## Hf2SnVSe8 [No. 156]
rVV10 results
volume per atom: 25 Å^3/atom

## In4AlN5 [No. 119]
r²SCAN results
volume per atom: 14 Å^3/atom

## RbGeO6I [No. 149]
WC results
volume per atom: 16 Å^3/atom

## Cu5Ag [No. 187]
GGA-PBEsol results
volume per atom: 12 Å^3/atom